r²SCAN+rVV10//rev-vdW-DF2 run on CH2CH(CH)O/Mo(111) (remark: the same calculation in rev-vdW-DF2 missed its lab check) finished: energy of formation from CH4(g), H2O(g) and H2(g) = 2.02 eV
RPBE//rev-vdW-DF2 run on SiH2OC(CH3)(CHC(CH3)(O)) on the (211) surface of rhodium (remark: the same calculation in rev-vdW-DF2 missed its lab check; some starts fell apart, so it may be short-lived) finished: formation energy with CH4(g), H2O(g), SiH4(g) and H2(g) as reference species = 4.47 eV
optB88-vdW//rev-vdW-DF2 run on SiH3SiHSiH3 adsorbed on the Ni/Si-terminated NiSi(111) surface (remark: the same calculation in rev-vdW-DF2 missed its lab check) finished: formation energy relative to SiH4(g) and H2(g) = -1.20 eV
RPBE//rev-vdW-DF2 run on C2 adsorbed on Ru(0001) precovered with 11.8 F per nm², 1.02 nm² cell (remark: the same calculation in rev-vdW-DF2 missed its lab check on clean surfaces; the layer rearranges into a higher form than its reference, and a lower one may exist) finished: formation energy relative to CH4(g) and H2(g) = 6.17 eV, ΔE_ads relative to the clean surface (positive = weaker adsorption) = 2.57 eV
optB88-vdW//rev-vdW-DF2 run on CH3C(CH)NCHCHN adsorbed on the Al/Ni-terminated NiAl(110) surface (remark: the same calculation in rev-vdW-DF2 missed its lab check) finished: energy of formation from CH4(g), NH3(g) and H2(g) = 5.47 eV
DD-PBE0 run on F on O's site in amorphous InGaZnO4 (cooled at 3 K/ps), at an O site originally bonded to Ga at 1.85 Å, Zn at 1.97 Å, Zn at 2.14 Å, In at 2.21 Å, Fermi level at the conduction band minimum, against ½F2 and ½O2 (remark: a learned potential made the glass; not checked against measurements; one site in one model) finished: defect formation energy, q = +1 = -0.30 eV
optB88-vdW//rev-vdW-DF2 run on CHC(CF3)O/Ir(111) (remark: the same calculation in rev-vdW-DF2 missed its lab check) finished: formation energy with CH4(g), H2O(g), HF(g) and H2(g) as reference species = 4.42 eV
RPBE//rev-vdW-DF2 run on CH2C adsorbed on the silicon-terminated (021) face of the C49 polymorph of TiSi2 (a axis shortest, b axis longest) (remark: the same calculation in rev-vdW-DF2 missed its lab check) finished: formation energy relative to CH4(g) and H2(g) = 2.81 eV
rev-vdW-DF2 run on CH2CCCHCHC adsorbed on the Al/Ir-terminated IrAl(110) surface (remark: this method missed its lab check) finished: formation energy relative to CH4(g) and H2(g) = 7.15 eV
r²SCAN+rVV10//rev-vdW-DF2 run on CHCC adsorbed on Al-terminated Al3Ti(110) (remark: the same calculation in rev-vdW-DF2 missed its lab check) finished: formation energy relative to CH4(g) and H2(g) = 4.56 eV
optB88-vdW//rev-vdW-DF2 run on adsorbed CHCHCHCHC on Al-terminated θ-CuAl2(001) (remark: the same calculation in rev-vdW-DF2 missed its lab check) finished: formation energy relative to CH4(g) and H2(g) = 5.50 eV